Computed values

Formula & Space group & Method & Result \\
\hline
tetragonal IrCuIn$_{4}$ & I4/mcm & r2SCAN & Ir 5d projected DOS at the Fermi level (states/eV per Ir atom) 0.56; Cu 3d projected DOS at the Fermi level (states/eV per Cu atom) 0.13; In 5s projected DOS at the Fermi level (states/eV per In atom) 0.12; In 5p projected DOS at the Fermi level (states/eV per In atom) 0.38 \\
La2AgAu3Si4 & P-4m2 & r2SCAN & La 5d projected DOS at the Fermi level (states/eV per La atom) 0.40; La 4f projected DOS at the Fermi level (states/eV per La atom) 0.083; Ag 4d projected DOS at the Fermi level (states/eV per Ag atom) 0.074; Au 5d projected DOS at the Fermi level (states/eV per Au atom) 0.092; Si 3p projected DOS at the Fermi level (states/eV per Si atom) 0.27 \\
monoclinic NiSiAsP$_{2}$ & Cm & r2SCAN & Ni 3d projected DOS at the Fermi level (states/eV per Ni atom) 0.54; Si 3p projected DOS at the Fermi level (states/eV per Si atom) 0.12; As 4s projected DOS at the Fermi level (states/eV per As atom) 0.058; As 4p projected DOS at the Fermi level (states/eV per As atom) 0.093; P 3p projected DOS at the Fermi level (states/eV per P atom) 0.22 \\
orthorhombic Nb$_{4}$SiTe$_{4}$ & Pbam & r2SCAN+rVV10 & Nb 4d projected DOS at the Fermi level (states/eV per Nb atom) 0.13; Si 3p projected DOS at the Fermi level (states/eV per Si atom) 0.003; Te 5s projected DOS at the Fermi level (states/eV per Te atom) 0.001; Te 5p projected DOS at the Fermi level (states/eV per Te atom) 0.15 \\
tetragonal YPd$_{7}$Sn$_{2}$ & I4/mmm & r2SCAN & Y 4d projected DOS at the Fermi level (states/eV per Y atom) 0.34; Pd 4d projected DOS at the Fermi level (states/eV per Pd atom) 0.16; Sn 5s projected DOS at the Fermi level (states/eV per Sn atom) 0.094; Sn 5p projected DOS at the Fermi level (states/eV per Sn atom) 0.47 \\
SrCa2 & P4/nmm & r2SCAN & Sr 4d projected DOS at the Fermi level (states/eV per Sr atom) 1.02; Ca 3d projected DOS at the Fermi level (states/eV per Ca atom) 0.67 \\
monoclinic Th$_{2}$OsAg & P2$_{1}$/m & r2SCAN & Th 6d projected DOS at the Fermi level (states/eV per Th atom) 0.69; Th 5f projected DOS at the Fermi level (states/eV per Th atom) 0.17; Os 5d projected DOS at the Fermi level (states/eV per Os atom) 0.20; Ag 4d projected DOS at the Fermi level (states/eV per Ag atom) 0.038 \\
Ag2PbPdBr8 & P2/m & r2SCAN+rVV10 & Ag 4d projected DOS at the Fermi level (states/eV per Ag atom) 0.30; Pb 6s projected DOS at the Fermi level (states/eV per Pb atom) 0.19; Pb 6p projected DOS at the Fermi level (states/eV per Pb atom) 0.015; Pd 4d projected DOS at the Fermi level (states/eV per Pd atom) 0.26; Br 4p projected DOS at the Fermi level (states/eV per Br atom) 0.34 \\
Ti3NbPd12 & P4/mmm & r2SCAN & Ti 3d projected DOS at the Fermi level (states/eV per Ti atom) 1.57; Nb 4d projected DOS at the Fermi level (states/eV per Nb atom) 2.10; Pd 4d projected DOS at the Fermi level (states/eV per Pd atom) 0.15 \\
tetragonal LaPtCuGe$_{2}$ & P4/nmm & r2SCAN & La 5d projected DOS at the Fermi level (states/eV per La atom) 0.46; La 4f projected DOS at the Fermi level (states/eV per La atom) 0.10; Pt 5d projected DOS at the Fermi level (states/eV per Pt atom) 0.23; Cu 3d projected DOS at the Fermi level (states/eV per Cu atom) 0.10; Ge 4s projected DOS at the Fermi level (states/eV per Ge atom) 0.056; Ge 4p projected DOS at the Fermi level (states/eV per Ge atom) 0.34 \\
Ce2Ni2In & P4/mbm & r2SCAN & Ce 5d projected DOS at the Fermi level (states/eV per Ce atom) 0.77; Ce 4f projected DOS at the Fermi level (states/eV per Ce atom) 1.84; Ni 3d projected DOS at the Fermi level (states/eV per Ni atom) 0.22; In 5s projected DOS at the Fermi level (states/eV per In atom) 0.027; In 5p projected DOS at the Fermi level (states/eV per In atom) 0.42 \\
InTe & Fm-3m & r2SCAN+rVV10 & In 5s projected DOS at the Fermi level (states/eV per In atom) 0.32; In 5p projected DOS at the Fermi level (states/eV per In atom) 0.16; Te 5s projected DOS at the Fermi level (states/eV per Te atom) 0.020; Te 5p projected DOS at the Fermi level (states/eV per Te atom) 0.36 \\
triclinic Cu$_{2}$Ti$_{5}$S$_{10}$ & P$\bar{1}$ & r2SCAN & Cu 3d projected DOS at the Fermi level (states/eV per Cu atom) 0.18; Ti 3d projected DOS at the Fermi level (states/eV per Ti atom) 1.12; S 3p projected DOS at the Fermi level (states/eV per S atom) 0.13 \\
trigonal Y$_{2}$CuAgGa$_{2}$ & P3m1 & r2SCAN & Y 4d projected DOS at the Fermi level (states/eV per Y atom) 0.65; Cu 3d projected DOS at the Fermi level (states/eV per Cu atom) 0.061; Ag 4d projected DOS at the Fermi level (states/eV per Ag atom) 0.049; Ga 4s projected DOS at the Fermi level (states/eV per Ga atom) 0.015; Ga 4p projected DOS at the Fermi level (states/eV per Ga atom) 0.25 \\
Sc2FeSi2 & C2/m & r2SCAN & Sc 3d projected DOS at the Fermi level (states/eV per Sc atom) 0.51; Fe 3d projected DOS at the Fermi level (states/eV per Fe atom) 0.55; Si 3p projected DOS at the Fermi level (states/eV per Si atom) 0.11 \\
NiCu3Ga2 & C2/m & r2SCAN & Ni 3d projected DOS at the Fermi level (states/eV per Ni atom) 0.44; Cu 3d projected DOS at the Fermi level (states/eV per Cu atom) 0.10; Ga 4s projected DOS at the Fermi level (states/eV per Ga atom) 0.087; Ga 4p projected DOS at the Fermi level (states/eV per Ga atom) 0.31 \\